DFT results

When gaseous SiH3(OAc)⁺ (doublet, in loosely held pieces, cation of: (acetato)silane) is calculated with ωB97X-D3(BJ), the Hirshfeld charge on the Si atom is 0.60 e and the Hirshfeld spin population on the Si atom is 0.16. When gaseous Si(NEt2)(OMe)2⁺ (singlet, cation of: (diethylamido)dimethoxosilicon) is calculated with ωB97X-D3(BJ), the Hirshfeld charge on the Si atom is 0.74 e, the Hirshfeld charge on the diethylamido ligand is 0.21 e and the Hirshfeld charge on each methoxo ligand is 0.03 e. We ran ωB97X-D3(BJ) on gaseous SiH2(tBu)⁻ (singlet, anion of: (tert-butyl)dihydridosilicon) and found that its Hirshfeld charge on the Si atom is -0.29 e, its Hirshfeld charge on each lone H on the central Si is -0.15 e and its Hirshfeld charge on the tert-butyl ligand is -0.40 e. When gaseous SiMe2(tBu)⁺ (singlet, cation of: (tert-butyl)dimethylsilicon) is calculated with ωB97X-D3(BJ), the Hirshfeld charge on the Si atom is 0.66 e, the Hirshfeld charge on each methyl ligand is 0.07 e and the Hirshfeld charge on the tert-butyl ligand is 0.19 e.